Calculated properties

compound  space group  case  functional  atomic volume [Å³/atom]
TiMo<sub>3</sub>Se<sub>4</sub>Te<sub>4</sub>  P3m1  ε<sub>biax</sub> = +2% in the (0001) plane  PBE+D3(BJ)  22.7